Relaxed structures from a DFT study of interstitial Ar in ScAl7N8 (Cm)

They can include metastable forms and reference structures, such as a clean host or a free molecule. Learned potentials proposed many of the starting structures, and made any amorphous part.

A periodic cell (Al28ArN32Sc4, charge -1, net moment 1 μB), relaxed in HSE06:
65
Lattice="-5.0116 6.3218 5.4805 5.0116 6.3218 -5.4805 -5.0257 6.3218 -5.484" pbc="T T T"
Sc -0.059 12.663 -10.797
Al 0.062 11.144 -8.326
N -0.388 9.479 -7.57
Al 2.339 9.477 -7.484
Al -2.25 9.497 -7.382
Al -2.447 12.588 -7.266
N -0.557 12.601 -7.245
Ar -4.139 8.568 -5.828
N -2.793 6.327 -5.489
N -2.112 9.536 -5.466
Sc -0.075 9.525 -5.514
N 2.05 9.507 -5.528
Sc -5.013 12.517 -5.488
Al -4.988 15.771 -5.471
N -3.029 15.784 -5.463
N -2.936 12.565 -5.448
N -5.58 14.233 -4.576
Al -2.469 14.169 -4.57
N -0.259 7.729 -4.463
Al -2.165 7.846 -4.513
Al 2.143 7.758 -4.452
N -5.787 10.944 -4.494
Al -2.235 11.093 -4.506
N -5.67 17.223 -4.549
N -0.337 11.245 -4.404
Al -5.013 7.792 -2.855
N -3.081 4.78 -2.803
N -3.006 7.931 -2.793
Al -4.992 10.972 -2.8
N -3.056 11.023 -2.781
N -3.091 14.146 -2.788
Al -4.959 14.169 -2.82
Al -0.022 4.695 -2.736
N 1.932 4.693 -2.703
N 1.868 7.836 -2.566
Al 0.023 7.852 -2.628
Al 0.072 11.113 -2.626
N -5.604 9.411 -1.981
N -0.797 3.163 -1.933
Al -2.514 6.326 -1.882
N -0.64 6.268 -1.918
Al -2.436 9.474 -1.854
N -5.517 12.598 -1.892
N -0.609 12.67 -1.878
Al -7.492 9.44 -1.838
N -0.529 9.483 -1.821
Al -7.421 12.64 -1.828
Al -2.49 12.604 -1.849
Sc -5.013 9.44 -0.05
Al -1.094 3.096 0.029
Al -4.955 6.365 0.021
N -3.044 6.372 -0.032
N -2.962 9.439 -0.037
Al -4.993 12.538 -0.041
N -3.1 12.517 -0.043
Al -2.435 7.911 0.908
Al -2.501 10.989 0.921
Al -7.446 11.074 0.903
Al -2.674 4.831 0.997
N -5.607 7.82 0.969
N -5.57 11.086 0.964
N -1.051 1.58 1.086
Al -5.035 7.889 2.73
N -3.029 7.912 2.729
N -3.057 4.741 2.835

A periodic cell (Al28ArN32Sc4, charge -2), relaxed in HSE06 with forces of up to 0.12 eV/Å left:
65
Lattice="-5.0116 6.3218 5.4805 5.0116 6.3218 -5.4805 -5.0257 6.3218 -5.484" pbc="T T T"
Al 0.128 10.984 -8.272
Ar -2.19 12.134 -7.568
Al -2.579 9.414 -7.422
N -0.668 9.517 -7.413
Al -3.376 13.952 -6.524
N -2.973 15.675 -5.568
Al 0.04 6.321 -5.452
N -3.027 9.538 -5.531
Sc -0.042 9.526 -5.483
N 2.02 9.519 -5.465
N 2.003 6.299 -5.425
Al -4.982 9.488 -5.446
N -3.102 12.78 -5.149
Al -2.441 7.901 -4.635
N -0.569 7.824 -4.548
N -5.606 7.985 -4.477
Al 2.538 7.955 -4.514
N -5.581 10.942 -4.48
Al -2.493 11.164 -4.549
N -0.579 11.233 -4.546
N -5.589 17.234 -4.54
N -5.69 14.36 -4.389
Al -2.363 14.207 -4.29
N 1.533 4.04 -3.241
N -3.025 4.552 -2.853
N -2.981 8.013 -2.883
Al -0.139 4.646 -2.847
Al -4.858 7.961 -2.758
N 1.883 8.203 -2.8
Al -4.937 11.082 -2.76
Al 0.027 11.146 -2.775
Al -0.107 7.886 -2.684
N -3.07 11.099 -2.738
Al -5.005 14.255 -2.712
N -3.101 14.249 -2.591
N -0.814 6.201 -2.094
Al -2.426 9.517 -1.959
Al -7.379 9.66 -1.968
Al -2.745 6.295 -1.94
N -5.538 9.509 -1.921
N -0.581 9.614 -1.938
N -0.638 12.672 -1.929
Al -2.445 3.147 -1.767
N -0.589 3.099 -1.757
N -4.749 6.327 -1.84
Al -7.425 12.63 -1.804
N -5.519 12.647 -1.813
Al -2.51 12.641 -1.804
N -2.879 9.379 -0.194
Sc -0.316 6.404 -0.093
Al -0.049 9.338 -0.096
Al -4.803 6.349 0.027
N -8.026 12.627 -0.021
Sc -0.05 12.625 0.009
N -2.854 6.325 0.085
Sc -4.905 9.502 0.06
Al -2.461 10.906 0.83
Al -7.518 11.021 0.846
N -5.704 11.157 0.838
Al -2.419 4.72 0.96
N -5.513 7.816 1.018
Al -2.489 7.954 1.006
N -3.061 4.837 2.74
N -3.065 7.768 2.814
Al -4.931 7.91 2.793

A periodic cell (Al28ArN32Sc4, charge +4), relaxed in HSE06 with forces of up to 0.40 eV/Å left:
65
Lattice="-5.0116 6.3218 5.4805 5.0116 6.3218 -5.4805 -5.0257 6.3218 -5.484" pbc="T T T"
Al 0.015 11.059 -8.091
N -0.738 9.51 -7.365
N -0.587 12.637 -7.251
Al -2.594 9.463 -7.185
Al -2.486 12.639 -7.242
Al -2.592 15.816 -7.187
N -2.805 6.315 -5.451
Sc -0.057 9.444 -5.46
Al -0.86 6.318 -5.398
Al -5.016 9.491 -5.447
N -3.115 9.483 -5.399
N 2.019 9.485 -5.43
Sc -5.06 12.637 -5.439
N -2.998 12.639 -5.42
Al -0.051 12.641 -5.417
Al -5.016 15.777 -5.441
N -3.115 15.797 -5.403
Sc -4.945 6.302 -5.331
Ar 1.665 6.318 -5.071
N -5.697 10.95 -4.504
Al -2.514 11.059 -4.53
N -0.638 11.129 -4.463
Al -2.515 14.222 -4.535
N -5.698 14.32 -4.501
N -0.706 7.854 -4.419
N -5.556 7.992 -4.423
Al -2.571 7.99 -4.402
N -5.553 17.267 -4.41
Al 2.748 8.408 -4.17
Al -5.144 10.941 -2.759
Al 0.081 10.906 -2.816
Al -5.146 14.339 -2.756
N -3.223 14.329 -2.752
Al -0.034 4.764 -2.685
Al -0.034 7.869 -2.683
N -3.219 10.956 -2.745
N -3.122 4.719 -2.62
N 1.884 4.715 -2.629
Al -4.999 7.891 -2.617
N -3.125 7.917 -2.622
N 1.884 7.92 -2.628
Al -3.168 12.645 -2.148
N -0.653 6.316 -1.877
N -5.749 9.444 -1.896
Al -7.558 12.643 -1.891
N -0.32 12.661 -1.893
N -0.565 3.131 -1.792
Al -2.473 3.152 -1.77
Al -2.535 6.318 -1.79
Al -2.472 9.482 -1.769
N -0.563 9.502 -1.787
N -5.489 12.639 -1.816
N -1.434 12.621 -1.308
N -3.123 6.316 0.032
Sc -5.064 9.516 0.01
N -2.99 9.468 0.05
Al -2.528 4.785 0.912
Al -2.528 7.846 0.913
N -5.652 7.836 0.999
Al -7.579 10.962 1.081
N -5.715 11.103 1.058
Al -2.265 10.549 1.308
Al -4.937 8.048 2.649
N -3.083 4.732 2.761
N -3.084 7.908 2.76

A periodic cell (Al28ArN32Sc4, charge +4), relaxed in HSE06 with forces of up to 0.17 eV/Å left:
65
Lattice="-5.0116 6.3218 5.4805 5.0116 6.3218 -5.4805 -5.0257 6.3218 -5.484" pbc="T T T"
Al 0.021 11.063 -8.09
N -0.734 9.52 -7.362
Al -2.588 9.467 -7.184
Al -2.485 12.638 -7.245
N -0.585 12.638 -7.247
Al -2.587 15.808 -7.187
N -2.816 6.316 -5.454
Sc -0.056 9.452 -5.455
Al -0.86 6.32 -5.401
Al -5.014 9.496 -5.445
N -3.112 9.488 -5.398
N 2.017 9.482 -5.43
Sc -5.059 12.638 -5.438
N -2.997 12.639 -5.424
Al -0.052 12.64 -5.407
Al -5.014 15.776 -5.44
N -3.112 15.791 -5.403
Sc -4.935 6.305 -5.345
Ar 1.681 6.32 -5.072
N -5.702 10.95 -4.506
Al -2.515 11.065 -4.522
Al -2.517 14.215 -4.524
N -5.704 14.322 -4.503
N -0.702 7.853 -4.42
N -5.547 7.981 -4.427
Al -2.566 7.998 -4.402
N -0.635 11.13 -4.446
N -5.547 17.284 -4.416
Al 2.75 8.405 -4.172
Al -5.151 10.933 -2.759
Al 0.09 10.916 -2.79
N -3.236 10.954 -2.75
Al -5.153 14.345 -2.757
N -3.238 14.327 -2.753
Al -0.035 4.762 -2.683
Al -0.034 7.87 -2.68
N -3.118 4.721 -2.621
N 1.885 4.716 -2.63
Al -4.992 7.888 -2.615
N -3.119 7.916 -2.623
N 1.885 7.916 -2.631
Al -3.209 12.642 -2.13
N -0.362 12.656 -1.963
N -0.649 6.316 -1.876
N -5.745 9.434 -1.89
Al -7.539 12.643 -1.899
Al -2.472 3.144 -1.77
N -0.562 3.135 -1.785
Al -2.531 6.318 -1.784
Al -2.47 9.49 -1.768
N -0.56 9.499 -1.782
N -5.483 12.638 -1.815
N -1.469 12.614 -1.372
N -3.124 6.315 0.035
Sc -5.066 9.509 0.019
N -2.993 9.474 0.051
Al -2.531 4.782 0.913
Al -2.534 7.85 0.913
N -5.65 7.836 1.014
Al -7.577 10.956 1.081
N -5.714 11.106 1.057
Al -2.264 10.554 1.307
Al -4.933 8.04 2.675
N -3.065 4.726 2.765
N -3.072 7.912 2.763

A periodic cell (Al28ArN32Sc4, charge +4, net moment 2 μB), relaxed in DD-RSH-CAM with forces of up to 0.27 eV/Å left:
65
Lattice="-5.0116 6.3218 5.4805 5.0116 6.3218 -5.4805 -5.0257 6.3218 -5.484" pbc="T T T"
Al 0.02 11.07 -8.093
N -0.734 9.526 -7.368
Al -2.587 9.466 -7.186
Al -2.478 12.639 -7.24
N -0.58 12.639 -7.243
Al -2.587 15.812 -7.185
N -2.816 6.317 -5.466
Sc -0.052 9.448 -5.454
Al -0.867 6.316 -5.385
Al -5.011 9.499 -5.447
N -3.11 9.488 -5.402
N 2.023 9.481 -5.425
Sc -5.058 12.638 -5.438
N -2.993 12.639 -5.423
Al -0.046 12.638 -5.403
Al -5.011 15.779 -5.447
N -3.111 15.789 -5.401
Sc -4.922 6.317 -5.349
Ar 1.682 6.319 -5.041
N -5.704 10.948 -4.507
Al -2.509 11.067 -4.519
N -0.63 11.124 -4.454
Al -2.509 14.21 -4.52
N -5.704 14.329 -4.507
N -0.711 7.849 -4.419
N -5.545 7.98 -4.426
Al -2.564 8.008 -4.396
N -5.545 17.297 -4.426
Al 2.759 8.411 -4.169
Al -5.145 10.905 -2.772
Al 0.079 10.928 -2.785
N -3.245 10.956 -2.755
N -3.244 14.321 -2.755
Al -5.145 14.373 -2.772
Al -0.032 4.764 -2.683
Al -0.031 7.87 -2.684
N -3.121 4.716 -2.622
N 1.891 4.711 -2.633
Al -4.991 7.886 -2.612
N -3.121 7.917 -2.622
N 1.891 7.923 -2.632
Al -3.288 12.638 -2.12
N -0.411 12.639 -1.997
N -0.648 6.317 -1.879
N -5.746 9.429 -1.888
Al -7.52 12.639 -1.914
Al -2.47 3.138 -1.768
N -0.56 3.136 -1.786
Al -2.529 6.317 -1.788
Al -2.47 9.495 -1.769
N -0.56 9.497 -1.786
N -5.452 12.639 -1.809
N -1.509 12.636 -1.384
N -3.115 6.317 0.037
Sc -5.063 9.507 0.027
N -2.989 9.474 0.055
Al -2.531 4.782 0.913
Al -2.53 7.852 0.913
N -5.641 7.831 1.027
Al -7.576 10.948 1.084
N -5.722 11.106 1.062
Al -2.253 10.544 1.311
Al -4.932 8.027 2.696
N -3.068 4.728 2.765
N -3.068 7.905 2.765

A periodic cell (Al28ArN32Sc4, charge +3, net moment 1 μB), relaxed in DD-RSH-CAM with forces of up to 0.36 eV/Å left:
65
Lattice="-5.0116 6.3218 5.4805 5.0116 6.3218 -5.4805 -5.0257 6.3218 -5.484" pbc="T T T"
Al 0.007 11.034 -8.2
Al -2.625 9.481 -7.602
N -0.722 9.483 -7.341
N -0.48 12.603 -7.262
Al -2.372 12.63 -7.248
Al 0.108 6.334 -5.477
Sc 0.157 9.483 -5.487
N 2.357 9.481 -5.46
N -3.013 15.803 -5.451
N -2.907 6.325 -5.424
N 2.014 6.33 -5.418
Sc -4.971 6.371 -5.449
Sc -4.971 12.594 -5.45
N -2.908 12.639 -5.423
Al -4.958 15.805 -5.426
Ar -2.85 9.484 -4.98
N -5.54 14.295 -4.496
Al -2.48 14.267 -4.547
N -5.541 17.314 -4.495
N -0.403 7.834 -4.436
Al 2.53 7.796 -4.383
N -0.402 11.131 -4.435
N -5.649 7.899 -4.326
N -5.649 11.065 -4.327
Al -2.126 7.346 -4.152
Al -2.124 11.622 -4.148
Al 0.086 4.902 -2.874
N 1.971 4.828 -2.792
N -3.079 4.72 -2.712
N -3.08 14.246 -2.711
Al -5.005 14.252 -2.719
Al -4.927 7.887 -2.633
N -3.006 7.851 -2.617
Al 0.122 7.913 -2.62
N 1.988 7.885 -2.603
Al -4.928 11.078 -2.633
N -3.007 11.115 -2.616
Al 0.122 11.051 -2.62
N -0.512 3.161 -2.229
Al -2.437 3.161 -1.919
N -0.612 6.315 -1.919
N -5.542 9.482 -1.863
N -0.612 12.649 -1.918
Al -7.433 9.483 -1.786
Al -2.382 9.483 -1.761
N -0.484 9.482 -1.772
Al -7.382 12.656 -1.769
N -5.491 12.684 -1.782
Al -2.49 6.25 -1.724
Al -2.491 12.714 -1.725
N 0.408 3.158 -1.183
Al -4.903 6.309 0.003
N -2.912 9.482 0.043
N -2.997 6.314 0.062
Sc -4.98 9.483 0.077
Al -0.683 3.16 0.334
N -5.621 7.737 0.925
Al -2.382 7.902 0.911
Al -7.492 11.019 0.932
Al -2.383 11.063 0.911
N -5.622 11.228 0.925
Al -2.481 4.846 1.096
Al -4.926 7.741 2.607
N -3.041 7.813 2.688
N -3.024 4.757 2.877

A periodic cell (Al28ArN32Sc4, charge +2), relaxed in DD-RSH-CAM with forces of up to 0.18 eV/Å left:
65
Lattice="-5.0116 6.3218 5.4805 5.0116 6.3218 -5.4805 -5.0257 6.3218 -5.484" pbc="T T T"
Al -0.015 11.031 -8.206
Al -2.729 9.481 -7.563
N -0.76 9.483 -7.345
Al -2.375 12.624 -7.258
N -0.482 12.602 -7.257
Al 0.114 6.337 -5.468
Sc -4.967 6.415 -5.456
Sc 0.159 9.483 -5.512
N 2.359 9.482 -5.481
Sc -4.967 12.553 -5.455
N -2.905 6.331 -5.428
N 2.019 6.345 -5.421
N -2.905 12.635 -5.426
Al -4.956 15.805 -5.428
N -3.009 15.804 -5.444
Ar -2.844 9.483 -4.949
N -5.532 14.282 -4.515
Al -2.478 14.26 -4.543
N -5.533 17.329 -4.515
N -0.398 7.845 -4.438
Al 2.542 7.823 -4.389
N -0.397 11.12 -4.438
N -5.651 7.921 -4.306
N -5.649 11.042 -4.309
Al -2.117 7.342 -4.149
Al -2.115 11.626 -4.147
N 1.978 4.844 -2.818
Al 0.073 4.85 -2.82
N -3.102 4.722 -2.716
N -3.102 14.243 -2.715
Al -5.027 14.257 -2.725
N -3.007 7.849 -2.614
Al -4.932 7.893 -2.62
Al 0.124 7.909 -2.62
N 1.99 7.894 -2.602
Al -4.932 11.071 -2.622
N -3.008 11.116 -2.614
Al 0.125 11.056 -2.62
N -0.548 3.163 -2.313
Al -2.414 3.161 -1.945
N -0.619 6.318 -1.918
N -0.62 12.647 -1.919
Al -7.425 9.482 -1.775
N -5.533 9.482 -1.825
Al -2.385 9.483 -1.758
N -0.485 9.483 -1.775
Al -7.386 12.662 -1.779
N -5.493 12.684 -1.778
Al -2.495 6.242 -1.727
Al -2.496 12.722 -1.726
N 0.488 3.148 -1.181
Al -4.896 6.307 0.013
N -2.912 9.483 0.042
N -2.992 6.298 0.059
Sc -4.986 9.482 0.127
Al -0.608 3.159 0.26
N -5.621 7.715 0.94
Al -2.378 7.894 0.908
Al -7.49 11.027 0.937
Al -2.378 11.071 0.909
N -5.622 11.25 0.937
Al -2.469 4.819 1.09
Al -4.937 7.796 2.664
N -3.031 7.796 2.659
N -3.021 4.749 2.878

A periodic cell (Al28ArN32Sc4, charge +1, net moment 1 μB), relaxed in DD-RSH-CAM:
65
Lattice="-5.0116 6.3218 5.4805 5.0116 6.3218 -5.4805 -5.0257 6.3218 -5.484" pbc="T T T"
Al 0.045 11.069 -8.289
Al -2.257 9.487 -7.468
N -0.415 9.451 -7.528
Al 2.372 9.466 -7.502
Al -2.435 12.586 -7.283
N -0.528 12.61 -7.315
Al -2.51 15.778 -7.308
Ar -4.045 8.769 -5.788
N -2.882 6.339 -5.466
Sc 0.006 9.459 -5.508
N 2.079 9.468 -5.502
N -2.939 12.576 -5.472
Al -5 15.771 -5.47
N -3.046 15.784 -5.467
Sc -5.037 6.338 -5.442
N -2.138 9.554 -5.437
N -5.598 14.248 -4.558
Al -2.474 14.177 -4.581
N -0.314 7.719 -4.461
Al -2.167 7.769 -4.455
N -5.779 10.946 -4.487
Al -2.273 11.166 -4.468
N -0.396 11.185 -4.459
N -5.619 17.277 -4.545
Al 2.273 7.729 -4.44
N -5.929 7.872 -4.422
N -3.108 4.773 -2.804
Al -5.054 7.895 -2.773
N -3.078 7.901 -2.801
Al -5.011 10.994 -2.783
N -3.073 11.024 -2.77
N -3.097 14.147 -2.793
Al -4.963 14.155 -2.815
Al -0.024 4.706 -2.742
N 1.944 4.693 -2.719
Al 0.049 11.079 -2.666
Al 0.051 7.839 -2.641
N 1.904 7.837 -2.602
N -0.782 3.152 -1.923
Al -2.528 6.308 -1.863
N -0.65 6.274 -1.922
N -5.638 9.454 -1.949
Al -2.447 9.46 -1.857
N -5.534 12.604 -1.861
N -0.622 12.65 -1.896
N -0.538 9.461 -1.835
Al -7.433 12.644 -1.82
Al -2.513 12.61 -1.848
Al -1.072 3.109 0.026
Sc -0.001 6.216 -0.004
Al -4.964 6.343 -0.003
N -3.056 6.352 -0.02
Sc -5.01 9.447 -0.024
N -2.95 9.446 -0.035
Al -4.965 12.537 -0.023
N -3.075 12.532 -0.03
Al -2.448 7.904 0.906
Al -2.47 10.997 0.907
Al -7.463 11.057 0.901
Al -2.637 4.837 1.016
N -5.611 7.794 0.958
N -5.594 11.098 0.966
Al -5.04 7.886 2.716
N -3.044 7.911 2.74
N -3.085 4.753 2.831

A periodic cell (Al28ArN32Sc4), relaxed in DD-RSH-CAM:
65
Lattice="-5.0116 6.3218 5.4805 5.0116 6.3218 -5.4805 -5.0257 6.3218 -5.484" pbc="T T T"
Sc -0.037 12.661 -10.905
Al 0.041 11.067 -8.287
N -0.4 9.452 -7.547
Al 2.346 9.472 -7.486
Al -2.258 9.486 -7.373
Al -2.434 12.585 -7.28
N -0.525 12.611 -7.308
Al -2.507 15.777 -7.302
Ar -4.133 8.606 -5.885
N -2.874 6.329 -5.468
N -2.107 9.526 -5.455
Sc -0.071 9.499 -5.49
N 2.082 9.469 -5.502
Sc -5.01 12.523 -5.486
N -2.923 12.565 -5.467
Al -4.996 15.769 -5.469
N -3.043 15.782 -5.46
N -5.582 14.239 -4.567
Al -2.47 14.166 -4.577
N -0.3 7.715 -4.452
Al -2.181 7.854 -4.513
N -5.783 10.943 -4.485
Al -2.24 11.09 -4.517
N -5.621 17.271 -4.544
Al 2.234 7.745 -4.443
N -5.964 7.862 -4.389
N -0.343 11.247 -4.423
N -3.114 4.785 -2.806
Al -5.053 7.896 -2.77
N -3.078 7.908 -2.811
Al -5 10.993 -2.789
N -3.063 11.02 -2.783
N -3.095 14.144 -2.792
Al -4.961 14.16 -2.815
Al -0.024 4.708 -2.741
N 1.945 4.69 -2.71
Al 0.061 11.097 -2.652
Al 0.042 7.84 -2.641
N 1.894 7.84 -2.586
N -0.807 3.171 -1.948
Al -2.523 6.32 -1.877
N -0.646 6.274 -1.916
N -5.633 9.457 -1.944
Al -2.447 9.464 -1.865
N -5.527 12.603 -1.864
Al -2.513 12.601 -1.856
N -0.623 12.66 -1.88
N -0.538 9.469 -1.833
Al -7.427 12.642 -1.821
Al -1.068 3.102 0.032
Al -4.95 6.361 0.005
N -3.043 6.364 -0.031
N -2.942 9.446 -0.035
Sc -5 9.458 -0.023
Al -4.97 12.548 -0.019
N -3.077 12.527 -0.031
Al -2.434 7.906 0.91
Al -2.471 10.994 0.922
Al -7.458 11.064 0.906
Al -2.663 4.829 1.007
N -5.608 7.814 0.954
N -5.588 11.102 0.965
Al -5.044 7.892 2.711
N -3.035 7.904 2.727
N -3.072 4.748 2.841

A periodic cell (Al28ArN32Sc4, charge -1, net moment 1 μB), relaxed in DD-RSH-CAM:
65
Lattice="-5.0116 6.3218 5.4805 5.0116 6.3218 -5.4805 -5.0257 6.3218 -5.484" pbc="T T T"
Sc -0.053 12.666 -10.797
Al 0.063 11.145 -8.328
N -0.391 9.481 -7.57
Al 2.346 9.477 -7.486
Al -2.25 9.498 -7.381
Al -2.446 12.588 -7.264
N -0.559 12.6 -7.24
Ar -4.141 8.57 -5.832
N -2.112 9.535 -5.466
Sc -0.076 9.524 -5.514
N 2.053 9.508 -5.527
Sc -5.015 12.52 -5.487
Al -4.99 15.771 -5.469
N -3.029 15.783 -5.463
N -2.937 12.565 -5.447
N -5.582 14.235 -4.573
Al -2.468 14.168 -4.568
N -5.668 17.225 -4.552
N -0.264 7.729 -4.464
Al -2.167 7.847 -4.514
Al 2.153 7.755 -4.451
N -5.788 10.944 -4.494
Al -2.235 11.09 -4.508
N -0.341 11.244 -4.404
Al -5.017 7.79 -2.854
N -3.081 4.777 -2.803
N -3.004 7.931 -2.791
Al -4.995 10.969 -2.8
N -3.057 11.021 -2.781
N -3.093 14.148 -2.787
Al -4.959 14.174 -2.819
Al -0.024 4.698 -2.739
N 1.933 4.693 -2.705
Al 0.025 7.849 -2.633
N 1.868 7.834 -2.569
Al 0.071 11.114 -2.629
N -5.609 9.411 -1.98
N -0.796 3.164 -1.933
Al -2.514 6.325 -1.883
N -0.641 6.268 -1.919
Al -2.432 9.473 -1.854
N -5.515 12.598 -1.891
N -0.613 12.667 -1.876
Al -7.496 9.439 -1.839
N -0.526 9.482 -1.822
Al -7.416 12.64 -1.828
Al -2.494 12.604 -1.85
Al -1.096 3.097 0.032
Al -4.956 6.362 0.025
N -3.045 6.372 -0.03
Sc -5.013 9.439 -0.05
N -2.961 9.439 -0.037
Al -4.991 12.539 -0.037
N -3.1 12.517 -0.041
N -7.805 12.649 -0.011
Al -2.435 7.912 0.909
Al -2.497 10.988 0.919
Al -7.445 11.076 0.903
Al -2.67 4.833 0.999
N -5.608 7.818 0.97
N -5.572 11.087 0.963
N -1.048 1.583 1.081
Al -5.039 7.885 2.73
N -3.03 7.911 2.729
N -3.06 4.743 2.834

A periodic cell (Al28ArN32Sc4, charge -2), relaxed in DD-RSH-CAM with forces of up to 0.12 eV/Å left:
65
Lattice="-5.0116 6.3218 5.4805 5.0116 6.3218 -5.4805 -5.0257 6.3218 -5.484" pbc="T T T"
Al 0.129 10.981 -8.273
Ar -2.185 12.138 -7.568
Al -2.58 9.412 -7.424
N -0.668 9.515 -7.413
Al -3.369 13.958 -6.525
N -2.969 15.674 -5.57
Al 0.035 6.321 -5.45
N -3.03 9.538 -5.531
Sc -0.041 9.523 -5.482
N 2.023 9.519 -5.468
N 2.001 6.3 -5.426
Al -4.985 9.489 -5.446
N -3.098 12.784 -5.152
Al -2.44 7.901 -4.629
N -0.571 7.823 -4.544
N -5.605 7.985 -4.477
Al 2.54 7.958 -4.511
N -5.585 10.944 -4.482
Al -2.492 11.17 -4.549
N -0.577 11.232 -4.545
N -5.591 17.234 -4.539
N -5.693 14.357 -4.389
Al -2.362 14.204 -4.29
N 1.535 4.041 -3.24
N -3.027 4.55 -2.855
N -2.983 8.014 -2.881
Al -0.137 4.645 -2.848
Al -4.855 7.961 -2.759
N 1.884 8.208 -2.798
Al -4.939 11.082 -2.762
Al 0.024 11.145 -2.774
Al -0.107 7.885 -2.679
N -3.073 11.101 -2.74
Al -5.007 14.255 -2.714
N -3.101 14.249 -2.594
N -0.816 6.196 -2.09
Al -2.426 9.519 -1.957
Al -7.38 9.662 -1.971
Al -2.747 6.293 -1.941
N -5.539 9.51 -1.924
N -0.585 9.615 -1.938
N -0.639 12.671 -1.929
Al -2.443 3.145 -1.77
N -0.589 3.097 -1.759
N -4.742 6.327 -1.839
Al -7.427 12.632 -1.806
N -5.522 12.647 -1.814
Al -2.511 12.642 -1.806
N -2.879 9.38 -0.193
Sc -0.314 6.404 -0.092
Al -0.053 9.335 -0.095
Al -4.801 6.348 0.028
N -8.023 12.627 -0.021
Sc -0.049 12.624 0.008
N -2.853 6.325 0.087
Sc -4.907 9.502 0.057
Al -2.462 10.904 0.832
Al -7.511 11.022 0.847
N -5.701 11.157 0.84
Al -2.42 4.72 0.96
N -5.513 7.815 1.018
Al -2.487 7.954 1.006
N -3.061 4.838 2.741
N -3.067 7.769 2.814
Al -4.932 7.907 2.792

A periodic cell (Al28ArN32Sc4, charge +4), relaxed in DD-RSH-CAM with forces of up to 0.18 eV/Å left:
65
Lattice="-5.0116 6.3218 5.4805 5.0116 6.3218 -5.4805 -5.0257 6.3218 -5.484" pbc="T T T"
Al 0.014 11.057 -8.094
N -0.735 9.508 -7.364
N -0.587 12.637 -7.252
Al -2.592 9.466 -7.191
Al -2.483 12.638 -7.245
Al -2.591 15.811 -7.19
Sc -0.051 9.447 -5.456
N -2.806 6.318 -5.45
Al -0.868 6.317 -5.395
Al -5.012 9.495 -5.442
N -3.11 9.483 -5.405
N 2.023 9.488 -5.426
Sc -5.058 12.634 -5.442
N -2.995 12.638 -5.422
Al -0.049 12.641 -5.417
Al -5.013 15.773 -5.437
N -3.112 15.796 -5.405
Sc -4.948 6.301 -5.329
Ar 1.671 6.318 -5.084
N -5.701 10.952 -4.501
Al -2.517 11.059 -4.531
N -0.642 11.133 -4.46
Al -2.516 14.221 -4.536
N -5.7 14.316 -4.502
N -0.71 7.854 -4.419
N -5.555 7.998 -4.422
Al -2.571 7.994 -4.401
N -5.553 17.26 -4.408
Al 2.749 8.403 -4.173
Al -5.144 10.942 -2.758
Al 0.079 10.905 -2.815
Al -5.144 14.338 -2.759
N -3.225 14.329 -2.752
Al -0.036 4.764 -2.685
Al -0.036 7.869 -2.686
N -3.223 10.958 -2.746
N -3.124 4.717 -2.622
N 1.882 4.715 -2.632
Al -4.999 7.893 -2.62
N -3.126 7.917 -2.622
N 1.883 7.919 -2.633
Al -3.159 12.645 -2.148
N -0.654 6.318 -1.881
N -5.748 9.444 -1.895
Al -7.56 12.641 -1.89
N -0.325 12.667 -1.885
N -0.563 3.13 -1.789
Al -2.47 3.154 -1.768
Al -2.537 6.316 -1.79
Al -2.471 9.482 -1.768
N -0.564 9.501 -1.784
N -5.497 12.64 -1.815
N -1.426 12.62 -1.317
N -3.12 6.318 0.034
Sc -5.062 9.516 0.014
N -2.989 9.468 0.052
Al -2.529 4.788 0.915
Al -2.528 7.848 0.915
N -5.654 7.834 1.002
Al -7.579 10.962 1.08
N -5.719 11.102 1.061
Al -2.265 10.551 1.308
Al -4.936 8.047 2.652
N -3.088 4.729 2.764
N -3.086 7.907 2.761

A periodic cell (Al28ArN32Sc4, charge +4), relaxed in DD-RSH-CAM with forces of up to 0.28 eV/Å left:
65
Lattice="-5.0116 6.3218 5.4805 5.0116 6.3218 -5.4805 -5.0257 6.3218 -5.484" pbc="T T T"
Al 0.021 11.063 -8.087
N -0.735 9.522 -7.357
Al -2.589 9.469 -7.185
Al -2.482 12.637 -7.24
N -0.584 12.636 -7.244
Al -2.581 15.804 -7.189
N -2.821 6.316 -5.464
Sc -4.934 6.293 -5.353
Al -0.867 6.319 -5.393
Al -5.009 9.493 -5.445
N -3.106 9.489 -5.397
Sc -0.054 9.458 -5.444
N 2.021 9.481 -5.423
Sc -5.058 12.636 -5.437
N -2.994 12.64 -5.42
Al -0.05 12.643 -5.403
Al -5.01 15.773 -5.438
N -3.109 15.796 -5.405
Ar 1.688 6.318 -5.079
N -5.701 10.943 -4.508
Al -2.513 11.067 -4.515
Al -2.514 14.219 -4.526
N -5.706 14.324 -4.503
N -0.711 7.853 -4.42
N -5.549 7.97 -4.433
Al -2.57 8 -4.397
N -0.632 11.138 -4.431
N -5.547 17.282 -4.414
Al 2.753 8.401 -4.171
Al -5.151 10.927 -2.765
Al 0.099 10.92 -2.772
N -3.247 14.332 -2.759
Al -5.153 14.357 -2.761
Al -0.037 4.763 -2.683
Al -0.035 7.869 -2.682
N -3.242 10.965 -2.747
N -3.12 4.718 -2.619
N 1.884 4.716 -2.63
Al -4.99 7.885 -2.617
N -3.119 7.921 -2.62
N 1.886 7.915 -2.633
Al -3.227 12.654 -2.129
N -0.382 12.66 -1.994
N -0.652 6.317 -1.877
N -5.741 9.43 -1.895
Al -7.522 12.64 -1.913
Al -2.474 3.142 -1.765
N -0.564 3.134 -1.785
Al -2.534 6.319 -1.786
Al -2.47 9.498 -1.764
N -0.56 9.498 -1.779
N -5.484 12.641 -1.813
N -1.481 12.596 -1.408
N -3.12 6.315 0.038
Sc -5.06 9.512 0.019
N -2.988 9.474 0.057
Al -2.526 4.782 0.914
Al -2.532 7.85 0.915
N -5.648 7.84 1.012
Al -7.577 10.954 1.086
N -5.72 11.107 1.058
Al -2.262 10.553 1.312
Al -4.939 8.033 2.679
N -3.056 4.721 2.765
N -3.074 7.91 2.765
